First-principles data

| Compound | Space group | Functional | Remark | Calculated bandgap energy [eV] |
|---|---|---|---|---|
| KTlGa2I4 (potassium thallium gallium iodide) | P2/m, #10 | HSE06 | - | 2.4 |
| HfKON | Pca21, #29 | HSE06 | - | 4.3 |
| C2H8Br3CuNO | P-1, #2 | HSE06 | - | 2.2 |
| K3CeTm3S8 | R-3m | HSE06 | 4f levels left out | 2.5 |